Compound, Space group, System, experimental value, Functional, Remark, Result
Sb₄SeTe₅, P2/m, "freestanding sheet, 3-layer", -, PBE+D3(BJ), -, ionization potential 4.64 eV
In, Fm-3m, "(311) surface, 9.7 Å film", In (I4/mmm): mean surface energy 0.6 J/m², DFT (LDA), -, surface energy 0.50 J/m²
ZnGeSn₂O₆, R3, -, -, DFT-PBEsol, -, mean electronic relative permittivity 6.167; long-wavelength refractive index (mean over directions) 2.483
LaRuSi, P4/nmm, "Si-site Al, 1 of 8 replaced", -, PET-MAD-S 1.6 (machine-learned potential), -, substitution energy 0.75 eV
δ-TiN(110) surface, -, thickness t = 10.5 Å, TiN (Fm-3m): work function 3.9 eV (device electrode), DFT-PBE, -, work function 3.14 eV
Fe₄Co(110) surface, I4/m, thickness t = 4.4 Å, -, MEAM (force field), -, surface energy 2.49 J/m²
Ca₃BN₃(110) surface, P4/mmm, thickness t = 7.5 Å, -, HSE06@PBE, -, electron affinity 1.78 eV
PtAuIn₄, R3̄m, "neutral Au on the Pt site, 24-atom supercell, elemental reference states", -, DFT-PBE, doubtful: it includes the strain energy of another functional's geometry, formation energy 0.81 eV